Computed values

We ran ωB97X-D3(BJ) on the gas-phase protolysis Al(CH3CH(CH3)O)(CH3)2 + CH3SH → Al(CH3CH(CH3)O)(CH3S)(CH3) + CH4 and found that its Al–S internuclear separation for the new bond in the first-listed product is 2.18 Å, its Mayer's bond order for the new aluminum-sulfur bond in the first-listed product is 1.18, its q_Hirshfeld(Al) in product 1 is 0.55 e, its newly formed H–C bond distance in product 2 is 1.10 Å and its BO_Mayer(H–C) of the new bond in product 2 is 1.00.